DFT results

MACE-MPA-0+D3(BJ) (machine-learned potential) predicts that ordered In0.5Ga1.5O3 (R3, #146) has an E_mix (ref. In2O3 and Ga2O3, both R-3c) of 20.80 meV per atom. DFT-LDA gives In3GaO6 (R3) (remark: doubtful: it includes the strain energy of another functional's geometry) an E_mix (ref. In2O3 and Ga2O3, both R-3c) of 15.02 meV per atom.